Calculated properties

Compound & Space group & Theory & Remark & Result & measured \\
\hline
hexagonal RuSn$_{2}$Zr$_{6}$ & P-62m & PBEsol, at 300 K with vibrations & - & PBEsol volume at 300 K including vibrational effects 21.35 Å^3/atom & - \\
double perovskite Ba2MgWO6 & Fm-3m & r²SCAN & - & ΔH$_{f}$ -3.01 eV per atom & - \\
orthorhombic MgO$_{4}$S & Cmcm & HSE & - & theoretical energy gap 7.78 eV & - \\
triclinic B$_{50}$Li$_{2}$O$_{18}$Si$_{5}$ & P1 & r²SCAN+rVV10 & - & density 2.59 g/cm3; formation energy with respect to competing phases 52 meV atom⁻¹; cohesive energy of the solid 6.42 eV per atom & - \\
α-NaO$_{3}$V & C2/c & GGA-PBE & - & density 2.73 g/cm3; formation energy with respect to competing phases -75 meV atom⁻¹; cohesive energy of the solid 5.50 eV per atom & density 2.91 g/cm³ (α, monoclinic, single crystal, directly measured) \\
TlSrI3 & Cmcm & GGA-PBE & - & theoretical energy gap 3.39 eV & - \\
trigonal F$_{9}$NiPd$_{2}$ & P321 & r²SCAN+U & - & density 4.78 g/cm3; formation energy with respect to competing phases 85 meV atom⁻¹ & - \\
C15 Os$_{2}$Pr & - & GGA-PBE & - & density 14.97 g/cm3; formation energy with respect to competing phases 28 meV atom⁻¹; DOS(E$_{F}$) 1.30 per eV per atom & - \\
α-ClCs & - & r²SCAN+rVV10 & - & ΔH$_{f}$ -2.34 eV per atom & formation enthalpy -447 kJ/mol (298 K) \\
tetragonal BrI$_{4}$KSr$_{2}$ & I4/mcm & r²SCAN+rVV10 & - & net magnetization 0.00 Bohr magnetons per atom & - \\
tetragonal AsCuGeTi & P4/nmm & GGA-PBE & - & density 6.96 g/cm3; formation energy with respect to competing phases 45 meV atom⁻¹; cohesive energy of the solid 4.30 eV per atom; DOS(E$_{F}$) 0.23 per eV per atom & - \\
trigonal LiS$_{6}$ScZr$_{2}$ & P-31m & r²SCAN+rVV10 & - & ΔH$_{f}$ -1.87 eV per atom & - \\
monoclinic Cu$_{3}$O$_{7}$Y$_{3}$ & Cm & r²SCAN & the magnetic order is undecided & largest site-resolved magnetic moment 0.43 Bohr magnetons; magnetisation μ$_{0M}$ 0.00 T; energy of the lowest non-ferromagnetic order relative to the ferromagnetic state 0.0 meV per magnetic atom & - \\
rhombohedral BiF$_{6}$K & R-3 & HSE06 with spin-orbit coupling & - & minimum direct gap minus fundamental gap from HSE06 with spin-orbit coupling 0.00 eV; HSE06 band gap reduction due to spin-orbit coupling -0.04 eV & - \\
orthorhombic FeLiO$_{2}$ & Pna2$_{1}$ & HSE & - & theoretical energy gap 4.66 eV & - \\
orthorhombic GeLaLi & Pnma & HSE & - & theoretical energy gap 0.00 eV & - \\
hexagonal Br$_{9}$Cs$_{3}$V$_{2}$ & P6$_{3}$/mmc & r²SCAN+U+rVV10 & the magnetic order is undecided & net magnetization 0.29 Bohr magnetons per atom & - \\
rhombohedral N$_{3}$NbZr & R-3 & r²SCAN & - & ΔH$_{f}$ -1.36 eV per atom & - \\
trigonal Cl$_{6}$LiV$_{2}$ & P312 & r²SCAN+U+rVV10 & - & largest site-resolved magnetic moment 2.14 Bohr magnetons; magnetisation μ$_{0M}$ 0.00 T; energy of the lowest non-ferromagnetic order relative to the ferromagnetic state -1 meV per magnetic atom & - \\
triclinic Na$_{7}$NbSe$_{8}$Si & P1 & r²SCAN & - & mean atomic volume 26.8 Å^3/atom & - \\
monoclinic Al$_{4}$BaSe$_{7}$ & Pc & r²SCANh & - & theoretical energy gap 3.54 eV & - \\
tetragonal Mn$_{2}$Ni$_{3}$Sb$_{2}$ & I-42d & r²SCAN & - & largest site-resolved magnetic moment 3.87 Bohr magnetons; magnetisation μ$_{0M}$ 0.91 T; magnitude of the spin polarization at the Fermi level 2 %; energy of the lowest non-ferromagnetic order relative to the ferromagnetic state 54 meV per magnetic atom & - \\
tetragonal MgMn$_{3}$Te$_{4}$ & I-42m & r²SCAN+rVV10 & - & net magnetization 0.00 Bohr magnetons per atom & - \\
orthorhombic CdCsSb & Cmcm & r²SCAN+rVV10 & - & density 5.59 g/cm3; formation energy with respect to competing phases 31 meV atom⁻¹; cohesive energy of the solid 2.14 eV per atom; DOS(E$_{F}$) 0.09 per eV per atom & - \\